DFT results

* zirconium manganese germanide Zr$_{2}$Mn$_{3}$Ge (space group P6$_{3}$/mmc): r2SCAN mean Bader atomic volume of zirconium 16.2 Å^3, mean Bader atomic volume of manganese 15.9 Å^3, mean Bader atomic volume of germanium 20.6 Å^3
* Mg$_{3}$AgAu$_{12}$ intermetallic (space group P4/mmm): r2SCAN G-modulus 25.3 GPa, tensile modulus 71.3 GPa, Poisson's ratio 0.41, calculated density 15.2 g/cm³, bulk modulus (K) 130 GPa, universal anisotropy 0.43
* ZrNiZnAl (space group F-43m): r2SCAN average Zr Bader charge 1.39 e, average Ni Bader charge -1.38 e, average Zn Bader charge -0.89 e, average Al Bader charge 0.89 e
* Mg$_{14}$GaBi intermetallic (space group Amm2): r2SCAN average Ga Bader charge -1.75 e, average Bi Bader charge -2.19 e
* Ag$_{2}$SiTeS$_{4}$ (space group P1): r2SCAN+rVV10 n(Ag 4d) per atom summed over filled states 9.8, normalized first moment of the occupied Ag 4d projected density of states about the VBM -3.28 eV, n(Si 3p) per atom summed over filled states 2.2, n(Te 5s) per atom summed over filled states 1.9, normalized first moment of the occupied Te 5s projected density of states about the VBM -10.96 eV, n(Te 5p) per atom summed over filled states 3.6
* nickel iron selenide NiFe$_{2}$Se$_{4}$ (space group C2/m): r2SCAN PDOS(E$_{F}$) of nickel 3d orbitals per eV per atom of Ni 0.35, PDOS(E$_{F}$) of iron 3d orbitals per eV per atom of Fe 0.34, PDOS(E$_{F}$) of selenium 4p orbitals per eV per atom of Se 0.31
* Ca2SiSe4 (space group Ama2): r2SCAN+rVV10 shifted to the HSE06 gap photon energy at which the direct absorption coefficient reaches 1 μm⁻¹ 3.82 eV, calculated onset–gap separation (E$_{onset}$ − E$_{gap}$) 0.59 eV, photon energy at which the direct absorption coefficient reaches 10 μm⁻¹ 4.07 eV, linear absorption coefficient (direct transitions, 589 nm) 0.00 per μm, ideal solar cell efficiency η (thickness L = 0.5 μm, direct absorption) 0.3 %
* La3Ag2Si4 (space group C2/m): r2SCAN (remark: metallic, and in good metals electrons carry most of the heat) bulk modulus divided by modulus of rigidity 1.67, compressional wave velocity 5.05 km/s, shear-wave speed c$_{s}$ 2.92 km/s, v$_{m}$ 3.24 km/s, Debye temperature θ$_{D}$ 339 K, lower limit of lattice thermal conductivity 0.75 W/(m·K)